Computed values

1. yttrium gallium carbide (Y3GaC) (Pm-3m, #221): r2SCAN formation energy -0.60 eV per atom
2. CaPd (Cmcm): r2SCAN formation energy -0.67 eV per atom